Calculations on a single gas-phase pair of neutral Mg and Xe atoms (collision treated classically, repulsive wall only, lowest state found, as a function of relative translational energy) with scalar-relativistic r2SCAN (remark: not checked against measurements) yield a cross section for momentum transfer at an energy of 100 eV of 4.24 Å², a cross section for momentum transfer at an energy of 300 eV of 2.38 Å², a cross section for momentum transfer at an energy of 1000 eV of 1.19 Å² and a cross section for momentum transfer at an energy of 3000 eV of 0.555 Å². Calculations on an isolated pair of neutral Kr and Mo atoms (lowest electronic state found, classical scattering by the repulsive part of the potential, by centre-of-mass energy) with scalar-relativistic r2SCAN (remark: not checked against measurements) yield a cross section for momentum transfer at an energy of 100 eV of 4.91 Å², a cross section for momentum transfer at an energy of 300 eV of 3.05 Å², a cross section for momentum transfer at an energy of 1000 eV of 1.61 Å² and a cross section for momentum transfer at an energy of 3000 eV of 0.842 Å². With scalar-relativistic PBE0, we obtain for an isolated pair of neutral Ca and In atoms (lowest electronic state found, classical scattering by the repulsive part of the potential, by centre-of-mass energy) (remark: not checked against measurements) a cross section for momentum transfer at an energy of 100 eV of 4.56 Å², a cross section for momentum transfer at an energy of 300 eV of 2.67 Å², a cross section for momentum transfer at an energy of 1000 eV of 1.40 Å² and a cross section for momentum transfer at an energy of 3000 eV of 0.700 Å². Calculations on an isolated pair of neutral Mn and Pd atoms (lowest electronic state found, classical scattering by the repulsive part of the potential, by centre-of-mass energy) with scalar-relativistic PBE0 (remark: not checked against measurements) yield a cross section for momentum transfer at an energy of 100 eV of 3.86 Å², a cross section for momentum transfer at an energy of 300 eV of 2.44 Å², a cross section for momentum transfer at an energy of 1000 eV of 1.37 Å² and a cross section for momentum transfer at an energy of 3000 eV of 0.735 Å².